{"compound": "a-InGaZnO (In:Ga:Zn = 1:3:2)", "system": "O atom (neighbours Ga at 1.92 Å (which has 4 O), Ga at 1.99 Å (4 O), Ga at 2.07 Å (5 O), Zn at 2.16 Å (4 O)), quenched structure 5, no defects, broadening of 1 eV, energy axis shifted so the ZnO peak matches experiment", "method": "r2SCAN with half a core hole", "remark": "not checked against measurements; a learned potential made the glass", "absolute height of the 1st of 2 peaks in the oxygen K-edge absorption spectrum [Mb]": 1.29, "X-ray absorption cross-section σ at the 2nd of 2 O K-edge peaks [Mb]": 1.30}
{"compound": "amorphous In-Ga-Zn oxide (In:Ga:Zn = 2:1:3)", "system": "O atom (neighbours Zn at 1.81 Å (which has 3 O), Zn at 1.85 Å (4 O), Zn at 1.94 Å (4 O)), defect-free, quenched sample 5, 1 eV broadening, energy scale calibrated to ZnO's measured peak", "method": "r2SCAN with half a core hole", "remark": "not checked against measurements; a learned potential made the glass", "absolute height of the 1st of 3 peaks in the oxygen K-edge absorption spectrum [Mb]": 0.79, "X-ray absorption cross-section σ at the 2nd of 3 O K-edge peaks [Mb]": 1.14, "O K-edge XANES intensity at the top of peak 3 of 3 (as a cross section) [Mb]": 0.70}
{"compound": "amorphous In-Zn oxide (In:Zn = 1:5)", "system": "O atom (neighbours Zn at 1.90 Å (which has 4 O), Zn at 1.92 Å (4 O), Zn at 1.96 Å (4 O), In at 2.22 Å (5 O)), defect-free, quenched sample 1, 1 eV broadening, energy scale calibrated to ZnO's measured peak", "method": "r2SCAN with a full core hole", "remark": "not checked against measurements; a learned potential made the glass", "O K-edge peak absorption cross section (single peak) [Mb]": 1.03}
{"compound": "amorphous InGaO_x (In/Ga = 3/1)", "system": "O atom (neighbours In at 2.13 Å (which has 6 O), In at 2.14 Å (6 O), In at 2.14 Å (6 O), In at 2.30 Å (6 O)), quenched structure 5, no defects, broadening of 1 eV, energy axis shifted so the ZnO peak matches experiment", "method": "r2SCAN with half a core hole", "remark": "not checked against measurements; a learned potential made the glass", "absolute height of the 1st of 3 peaks in the oxygen K-edge absorption spectrum [Mb]": 1.20, "X-ray absorption cross-section σ at the 2nd of 3 O K-edge peaks [Mb]": 0.98, "O K-edge XANES intensity at the top of peak 3 of 3 (as a cross section) [Mb]": 0.92}
{"compound": "a-InGaZnO (In:Ga:Zn = 4:1:1)", "system": "O atom (neighbours Ga at 1.80 Å (which has 4 O), Ga at 1.91 Å (5 O), In at 2.08 Å (5 O)), quenched structure 6, no defects, broadening of 1 eV, energy axis shifted so the ZnO peak matches experiment", "method": "LAK with a full core hole on r2SCAN geometries", "remark": "not checked against measurements; a learned potential made the glass", "absolute height of the 1st of 2 peaks in the oxygen K-edge absorption spectrum [Mb]": 1.08, "X-ray absorption cross-section σ at the 2nd of 2 O K-edge peaks [Mb]": 0.68}
{"compound": "a-InGaZnO (In:Ga:Zn = 3:2:1)", "system": "O atom (of a hydroxyl; neighbours In at 2.07 Å (which has 5 O), In at 2.14 Å (6 O); H at 0.976 Å; 0.98 Å from the defect) at interstitial H (charge +1; as a hydroxyl; nearest metals In at 2.6 Å, Ga at 2.6 Å, In at 2.8 Å, In at 3.1 Å and In at 3.1 Å), broadened by 1 eV, energy scale aligned to the experimental peak of ZnO", "method": "r2SCAN with half a core hole", "remark": "not checked against measurements; a learned potential made the glass; includes a lasting rearrangement of the glass", "absolute height of the 1st of 2 peaks in the oxygen K-edge absorption spectrum [Mb]": 0.59, "X-ray absorption cross-section σ at the 2nd of 2 O K-edge peaks [Mb]": 1.48}
{"compound": "a-InGaZnO (In:Ga:Zn = 2:3:1)", "system": "O atom (neighbours Ga at 1.96 Å (which has 4 O), In at 2.22 Å (5 O), In at 2.27 Å (5 O), In at 2.30 Å (6 O); 2.42 Å from the defect) at an O vacancy (charge +2; the missing O was bonded to 4 In; nearest metals In at 2.2 Å, In at 2.4 Å, In at 2.6 Å, Ga at 2.7 Å and In at 2.8 Å), broadened by 1 eV, energy scale aligned to the experimental peak of ZnO", "method": "r2SCAN with a full core hole", "remark": "not checked against measurements; a learned potential made the glass", "absolute height of the 1st of 4 peaks in the oxygen K-edge absorption spectrum [Mb]": 1.68, "X-ray absorption cross-section σ at the 2nd of 4 O K-edge peaks [Mb]": 0.59, "O K-edge XANES intensity at the top of peak 3 of 4 (as a cross section) [Mb]": 0.44, "σ_abs at the 4th of 4 O K-edge maxima [Mb]": 0.46}
{"compound": "amorphous In-Zn oxide (In:Zn = 5:1)", "system": "O atom (neighbours Zn at 2.01 Å (which has 3 O), In at 2.05 Å (6 O), Zn at 2.09 Å (4 O), In at 2.18 Å (6 O); 2.76 Å from the defect) at an O vacancy (charge 0; the missing O was bonded to 1 In and 2 Zn; nearest metals Zn at 1.6 Å, Zn at 1.6 Å, In at 1.8 Å, In at 3.1 Å and In at 3.6 Å), 1 eV broadening, energy scale calibrated to ZnO's measured peak", "method": "r2SCAN with half a core hole", "remark": "not checked against measurements; a learned potential made the glass", "absolute height of the 1st of 3 peaks in the oxygen K-edge absorption spectrum [Mb]": 1.10, "X-ray absorption cross-section σ at the 2nd of 3 O K-edge peaks [Mb]": 0.96, "O K-edge XANES intensity at the top of peak 3 of 3 (as a cross section) [Mb]": 0.82}
{"compound": "amorphous InGaO_x (In/Ga = 1/2)", "system": "O atom (neighbours Ga at 1.84 Å (which has 4 O), Ga at 1.87 Å (5 O), Ga at 1.91 Å (4 O)), quenched structure 8, no defects, broadening of 1 eV, energy axis shifted so the ZnO peak matches experiment", "method": "r2SCAN with half a core hole", "remark": "not checked against measurements; a learned potential made the glass", "absolute height of the 1st of 2 peaks in the oxygen K-edge absorption spectrum [Mb]": 1.54, "X-ray absorption cross-section σ at the 2nd of 2 O K-edge peaks [Mb]": 0.45}
{"compound": "amorphous InZnO_x (In/Zn = 2/1)", "system": "O atom (neighbours Zn at 1.94 Å (which has 4 O), In at 2.17 Å (5 O), In at 2.28 Å (5 O), In at 2.33 Å (5 O)), quenched structure 3, no defects, broadening of 1 eV, energy axis shifted so the ZnO peak matches experiment", "method": "LAK with a full core hole on r2SCAN geometries", "remark": "not checked against measurements; a learned potential made the glass", "absolute height of the 1st of 4 peaks in the oxygen K-edge absorption spectrum [Mb]": 0.90, "X-ray absorption cross-section σ at the 2nd of 4 O K-edge peaks [Mb]": 0.79, "O K-edge XANES intensity at the top of peak 3 of 4 (as a cross section) [Mb]": 0.55, "σ_abs at the 4th of 4 O K-edge maxima [Mb]": 0.54}
{"compound": "amorphous GaZnO_x (Ga/Zn = 1/5)", "system": "mean spectrum of 56 random O atoms, pristine, broadened by 1 eV, energies aligned to the experimental peak of ZnO", "method": "r2SCAN with half a core hole", "remark": "not checked against measurements; a learned potential made the glass", "O K-edge peak absorption cross section (single peak) [Mb]": 1.12}
{"compound": "amorphous InGaZnO₄", "system": "O atom (neighbours In at 2.05 Å (which has 5 O), In at 2.10 Å (5 O), In at 2.15 Å (5 O)), quenched structure 4, no defects, broadening of 1 eV, energy axis shifted so the ZnO peak matches experiment", "method": "r2SCAN with half a core hole", "remark": "not checked against measurements; a learned potential made the glass", "absolute height of the 1st of 5 peaks in the oxygen K-edge absorption spectrum [Mb]": 1.10, "X-ray absorption cross-section σ at the 2nd of 5 O K-edge peaks [Mb]": 0.88, "O K-edge XANES intensity at the top of peak 3 of 5 (as a cross section) [Mb]": 0.80, "σ_abs at the 4th of 5 O K-edge maxima [Mb]": 0.71, "σ_abs at the 5th of 5 O K-edge maxima [Mb]": 0.51}
{"compound": "amorphous InGaO_x (In/Ga = 1/1)", "system": "O atom (neighbours Ga at 1.88 Å (which has 4 O), In at 2.08 Å (4 O), In at 2.13 Å (4 O); 2.35 Å from the defect) at an O vacancy (charge 0; the missing O was bonded to 3 In and 1 Ga; nearest metals In at 1.6 Å, In at 2.0 Å, Ga at 2.4 Å, In at 2.4 Å and In at 3.7 Å), broadened by 1 eV, energy scale aligned to the experimental peak of ZnO", "method": "r2SCAN with a full core hole", "remark": "not checked against measurements; a learned potential made the glass", "absolute height of the 1st of 2 peaks in the oxygen K-edge absorption spectrum [Mb]": 0.95, "X-ray absorption cross-section σ at the 2nd of 2 O K-edge peaks [Mb]": 0.76}
{"compound": "amorphous Ga-Zn oxide (Ga:Zn = 1:2)", "system": "O atom (neighbours Ga at 1.84 Å (which has 4 O), Zn at 1.89 Å (4 O), Ga at 1.90 Å (4 O); 2.04 Å from the defect) at an O vacancy (charge +2; the missing O was bonded to 1 Ga and 2 Zn; nearest metals Zn at 1.9 Å, Ga at 2.2 Å, Zn at 2.6 Å, Ga at 3.2 Å and Ga at 3.9 Å), 1 eV broadening, energy scale calibrated to ZnO's measured peak", "method": "LAK with a full core hole on r2SCAN geometries", "remark": "not checked against measurements; a learned potential made the glass; includes a lasting rearrangement of the glass", "absolute height of the 1st of 3 peaks in the oxygen K-edge absorption spectrum [Mb]": 1.12, "X-ray absorption cross-section σ at the 2nd of 3 O K-edge peaks [Mb]": 0.38, "O K-edge XANES intensity at the top of peak 3 of 3 (as a cross section) [Mb]": 0.39}
{"compound": "amorphous In-Ga-Zn oxide (In:Ga:Zn = 3:1:1)", "system": "O atom (neighbours In at 2.14 Å (which has 6 O), In at 2.20 Å (6 O), In at 2.20 Å (5 O), In at 2.24 Å (6 O)), defect-free, quenched sample 6, 1 eV broadening, energy scale calibrated to ZnO's measured peak", "method": "r2SCAN with a full core hole", "remark": "not checked against measurements; a learned potential made the glass", "absolute height of the 1st of 3 peaks in the oxygen K-edge absorption spectrum [Mb]": 1.31, "X-ray absorption cross-section σ at the 2nd of 3 O K-edge peaks [Mb]": 0.56, "O K-edge XANES intensity at the top of peak 3 of 3 (as a cross section) [Mb]": 1.02}
{"compound": "amorphous In-Ga-Zn oxide (In:Ga:Zn = 1:1:2)", "system": "O atom (of a hydroxyl; neighbours Ga at 1.93 Å (which has 4 O), Zn at 2.06 Å (4 O), In at 2.31 Å (6 O); H at 0.982 Å; 0.98 Å from the defect) at interstitial H (charge +1; as a hydroxyl; nearest metals Ga at 2.4 Å, Zn at 2.5 Å, Ga at 2.7 Å, Zn at 2.8 Å and In at 2.9 Å), 1 eV broadening, energy scale calibrated to ZnO's measured peak", "method": "r2SCAN with a full core hole", "remark": "not checked against measurements; a learned potential made the glass", "absolute height of the 1st of 2 peaks in the oxygen K-edge absorption spectrum [Mb]": 1.59, "X-ray absorption cross-section σ at the 2nd of 2 O K-edge peaks [Mb]": 1.07}
{"compound": "amorphous GaZnO_x (Ga/Zn = 1/1)", "system": "O atom (neighbours Ga at 1.93 Å (which has 5 O), Ga at 1.95 Å (4 O), Zn at 2.01 Å (4 O), Zn at 2.22 Å (4 O); 2.64 Å from the defect) at an O vacancy (charge 0; the missing O was bonded to 1 Ga and 3 Zn; nearest metals Zn at 1.4 Å, Zn at 1.8 Å, Zn at 2.1 Å, Ga at 2.2 Å and Ga at 3.5 Å), broadened by 1 eV, energy scale aligned to the experimental peak of ZnO", "method": "r2SCAN with a full core hole", "remark": "not checked against measurements; a learned potential made the glass", "absolute height of the 1st of 3 peaks in the oxygen K-edge absorption spectrum [Mb]": 1.18, "X-ray absorption cross-section σ at the 2nd of 3 O K-edge peaks [Mb]": 0.60, "O K-edge XANES intensity at the top of peak 3 of 3 (as a cross section) [Mb]": 0.75}
{"compound": "a-InGaZnO (In:Ga:Zn = 2:1:1)", "system": "O atom (neighbours Ga at 1.82 Å (which has 4 O), Zn at 2.08 Å (4 O), Zn at 2.09 Å (4 O), In at 2.26 Å (4 O); 2.1 Å from the defect) at an O vacancy (charge 0; the missing O was bonded to 1 In and 2 Ga; nearest metals In at 1.6 Å, Ga at 1.7 Å, Ga at 2.2 Å, Zn at 3.4 Å and Zn at 3.5 Å), broadened by 1 eV, energy scale aligned to the experimental peak of ZnO", "method": "r2SCAN with half a core hole", "remark": "not checked against measurements; a learned potential made the glass", "absolute height of the 1st of 4 peaks in the oxygen K-edge absorption spectrum [Mb]": 1.19, "X-ray absorption cross-section σ at the 2nd of 4 O K-edge peaks [Mb]": 0.89, "O K-edge XANES intensity at the top of peak 3 of 4 (as a cross section) [Mb]": 0.52, "σ_abs at the 4th of 4 O K-edge maxima [Mb]": 0.56}
{"compound": "a-InGaZnO (In:Ga:Zn = 1:2:1)", "system": "O atom (neighbours Ga at 1.85 Å (which has 5 O), Zn at 1.94 Å (4 O), In at 2.27 Å (5 O)), quenched structure 6, no defects, broadening of 1 eV, energy axis shifted so the ZnO peak matches experiment", "method": "LAK with a full core hole on r2SCAN geometries", "remark": "not checked against measurements; a learned potential made the glass", "absolute height of the 1st of 3 peaks in the oxygen K-edge absorption spectrum [Mb]": 0.88, "X-ray absorption cross-section σ at the 2nd of 3 O K-edge peaks [Mb]": 0.93, "O K-edge XANES intensity at the top of peak 3 of 3 (as a cross section) [Mb]": 0.89}
{"compound": "amorphous In-Zn oxide (In:Zn = 1:3)", "system": "O atom (neighbours Zn at 1.90 Å (which has 4 O), Zn at 1.98 Å (4 O), Zn at 2.04 Å (4 O), Zn at 2.05 Å (5 O)), defect-free, quenched sample 5, 1 eV broadening, energy scale calibrated to ZnO's measured peak", "method": "r2SCAN with a full core hole", "remark": "not checked against measurements; a learned potential made the glass", "absolute height of the 1st of 4 peaks in the oxygen K-edge absorption spectrum [Mb]": 1.12, "X-ray absorption cross-section σ at the 2nd of 4 O K-edge peaks [Mb]": 0.59, "O K-edge XANES intensity at the top of peak 3 of 4 (as a cross section) [Mb]": 0.51, "σ_abs at the 4th of 4 O K-edge maxima [Mb]": 0.44}
{"compound": "amorphous In-Zn oxide (In:Zn = 1:2)", "system": "O atom (neighbours In at 2.12 Å (which has 6 O), In at 2.18 Å (6 O), Zn at 2.20 Å (5 O), In at 2.28 Å (5 O)), defect-free, quenched sample 6, 1 eV broadening, energy scale calibrated to ZnO's measured peak", "method": "r2SCAN with a full core hole", "remark": "not checked against measurements; a learned potential made the glass", "absolute height of the 1st of 4 peaks in the oxygen K-edge absorption spectrum [Mb]": 1.02, "X-ray absorption cross-section σ at the 2nd of 4 O K-edge peaks [Mb]": 0.65, "O K-edge XANES intensity at the top of peak 3 of 4 (as a cross section) [Mb]": 0.76, "σ_abs at the 4th of 4 O K-edge maxima [Mb]": 0.41}
{"compound": "amorphous In-Ga oxide (In:Ga = 1:5)", "system": "O atom (neighbours Ga at 1.88 Å (which has 4 O), Ga at 1.90 Å (4 O), Ga at 1.93 Å (4 O); 3.81 Å from the defect) at an O vacancy (charge +2; the missing O was bonded to 3 Ga; nearest metals Ga at 1.7 Å, Ga at 2.1 Å, Ga at 2.2 Å, Ga at 2.5 Å and Ga at 3.3 Å), 1 eV broadening, energy scale calibrated to ZnO's measured peak", "method": "r2SCAN with a full core hole", "remark": "not checked against measurements; a learned potential made the glass", "absolute height of the 1st of 2 peaks in the oxygen K-edge absorption spectrum [Mb]": 1.30, "X-ray absorption cross-section σ at the 2nd of 2 O K-edge peaks [Mb]": 0.99}
{"compound": "amorphous GaZnO_x (Ga/Zn = 5/1)", "system": "O atom (neighbours Ga at 1.82 Å (which has 4 O), Ga at 1.85 Å (4 O), Zn at 2.05 Å (5 O)), quenched structure 2, no defects, broadening of 1 eV, energy axis shifted so the ZnO peak matches experiment", "method": "r2SCAN with a full core hole", "remark": "not checked against measurements; a learned potential made the glass", "absolute height of the 1st of 2 peaks in the oxygen K-edge absorption spectrum [Mb]": 1.36, "X-ray absorption cross-section σ at the 2nd of 2 O K-edge peaks [Mb]": 0.42}
{"compound": "amorphous Ga₂O₃", "system": "O atom (neighbours Ga at 1.81 Å (which has 4 O), Ga at 1.91 Å (6 O), Ga at 1.95 Å (5 O)), quenched structure 5, no defects, broadening of 1 eV, energy axis shifted so the ZnO peak matches experiment", "method": "LAK with a full core hole on r2SCAN geometries", "remark": "not checked against measurements; a learned potential made the glass", "absolute height of the 1st of 3 peaks in the oxygen K-edge absorption spectrum [Mb]": 1.04, "X-ray absorption cross-section σ at the 2nd of 3 O K-edge peaks [Mb]": 0.82, "O K-edge XANES intensity at the top of peak 3 of 3 (as a cross section) [Mb]": 0.71}